DFT results

Crystal & Symmetry & Functional & Result \\
\hline
lanthanum silver oxide (LaAgO$_2$) & P2$_1$/c, monoclinic & r2SCAN & hole effective mass in the heaviest direction 2.45 m_0; energy separation between the highest and second-highest valence bands at the VBM k-point 1.09 eV; smallest splitting between the lowest and next conduction bands near the conduction band minimum 1.41 eV; smallest energy separation to the next band among states near the valence band maximum 0.86 eV \\
lithium bismuth oxide (LiBiO$_2$) & C2/c, monoclinic & r2SCAN & hole effective mass in the heaviest direction 4.56 m_0; energy separation between the highest and second-highest valence bands at the VBM k-point 0.18 eV; smallest splitting between the lowest and next conduction bands near the conduction band minimum 0.01 eV; smallest energy separation to the next band among states near the valence band maximum 0.00 eV; energy separation between the CBM and the opposite-spin conduction band edge 0.00 eV; abs(E$_v$↑ − E$_v$↓) 0.00 eV \\